Computed values

Si<sub>2</sub>CO<sub>6</sub> in C2
functional: SevenNet-l3i5 (machine-learned potential)
volume: 11 Å³/atom

InGaAlN<sub>3</sub> in Cm
functional: PBEsol
volume: 12 Å³/atom